Simulation summary

AuAl (P21/m), 0.2 at.% excess Au, cell with β = 92°; PBEsol + dilute-defect thermodynamics (remark: the same calculation in r2SCAN missed its lab check on diffusion in compounds; a lower path may exist); effective activation energy at 300 °C of diffusion by the Au vacancy, formation plus migration (across (100)): 2.72 eV; effective activation energy at 300 °C of diffusion by the Al antisite-vacancy pair, formation plus migration (across (100)): 4.55 eV; effective activation energy at 300 °C of diffusion by the Au antisite-vacancy pair, formation plus migration (across (100)): 1.34 eV; effective activation energy at 300 °C of diffusion by the divacancy, formation plus migration (across (100)): 2.52 eV; effective activation energy at 300 °C of diffusion by the Al interstitial, formation plus migration (across (100)): 2.97 eV